First-principles data

| Formula | Symmetry | System | Theory | Remark | Result |
|---|---|---|---|---|---|
| RuAl | Pm-3m | Ca on Al's site, rich limits set by the pure elements or spontaneous vacancies, ignoring other compounds | RPBE on r2SCAN geometries | not checked against measurements | solution energy (Ru-rich, Ca from bulk Ca) 2.33 eV; solution energy (Al-rich, Ca from bulk Ca) 3.60 eV |
| Si2Ti | Cmcm | yttrium incorporated on the silicon sublattice (YSi), most stable of the symmetry-inequivalent sites, chemical-potential limits from the pure elements or the onset of spontaneous vacancies, other compounds neglected | optB86b-vdW on r2SCAN geometries | not checked against measurements | solution energy (Ti-rich, Y from bulk Y) 1.12 eV; solution energy (Si-rich, Y from bulk Y) 1.96 eV |